crystal, space group, case, theory, result
monoclinic Re3SSe5, #8, -, r²SCAN+rVV10, density of states within about 0.2 eV of the Fermi level 0.463 states/eV per atom
monoclinic niobium vanadium silicide (Nb2V2Si3), #12, -, SCAN+rVV10, calculated band gap 0.00 eV
triclinic magnesium cadmium zinc oxide (MgCd2Zn2O5), #1, -1% equibiaxial strain in (001), r²SCAN, electron effective mass 0.18 electron masses
rhombohedral nickel molybdenum fluoride (NiMoF6), #148, -, PBEsol+SOC, magnetic moment 0.00 μB per atom